We ran r2SCAN+rVV10 on amorphous germanium-silicon-tellurium-selenium (27 at.% Ge, 5 at.% Si, 21 at.% Te and 47 at.% Se) (remark: a learned potential made the glass; this method failed its lab check; its conductivities tend to be low) and found that its 100 K thermal conductivity by the Allen-Feldman (AF) method is 0.123 W/mK, its 150 K thermal conductivity by the Allen-Feldman (AF) method is 0.130 W/mK, its 200 K thermal conductivity by the Allen-Feldman (AF) method is 0.133 W/mK, its 250 K thermal conductivity by the Allen-Feldman (AF) method is 0.134 W/mK, its 400 K thermal conductivity by the Allen-Feldman (AF) method is 0.136 W/mK and its 500 K thermal conductivity by the Allen-Feldman (AF) method is 0.137 W/mK.
We ran r2SCAN+rVV10 on amorphous indium-germanium-arsenic-sulfur (6 at.% In, 23 at.% Ge, 20 at.% As and 51 at.% S) (remark: a learned potential made the glass; this method failed its lab check; its conductivities tend to be low) and found that its 600 K thermal conductivity by the Allen-Feldman (AF) method is 0.207 W/mK.